| Crystal | Theory | Remark | Minimum bond length from adsorbed-species hydrogen to surface ruthenium [Å] | Intra-adsorbate H–H bond length [Å] |
|---|---|---|---|---|
| H2 adsorbed on Ru(10-11) | rev-vdW-DF2 | some starts fell apart, so it may be short-lived | 1.76 | 0.90 |